{"compound": "2H-WSSe", "space_group": "P6₃mc", "system": "2D sheet, 3 layers", "method": "r2SCAN+D3(BJ)", "cleavage energy E_cl [J/m²]": 0.5}
{"compound": "Sb₃GaSe₂Te₄", "space_group": "Cm", "system": "2D sheet, 2 layers", "method": "PBE+D3(BJ)", "cleavage energy E_cl [J/m²]": 0.5}
{"compound": "CdI2-type magnesium iodide", "system": "2D sheet, 3 layers", "method": "LDA", "cleavage energy E_cl [J/m²]": 0.1}
{"compound": "HfSnS₂Se₂", "space_group": "Pm", "system": "2D sheet, 2 layers", "method": "rev-vdW-DF2", "cleavage energy E_cl [J/m²]": 0.3}
{"compound": "chromium silicon telluride", "space_group": "R-3", "system": "2D sheet, 1 layer", "method": "rev-vdW-DF2", "cleavage energy E_cl [J/m²]": 0.3}
{"compound": "NbSeTe", "space_group": "P-3m1", "system": "2D sheet, 2 layers", "method": "PBE+D3(BJ)", "cleavage energy E_cl [J/m²]": 0.6}
{"compound": "Al2TeSe", "space_group": "R3m", "system": "sheet, 2 layers", "method": "PET-MAD-S 1.6+D3(BJ) (machine-learned potential)", "cleavage energy E_cl [J/m²]": 0.3}
{"compound": "WMoO6", "space_group": "Amm2", "system": "sheet, 2 layers", "method": "rev-vdW-DF2", "cleavage energy E_cl [J/m²]": 0.3}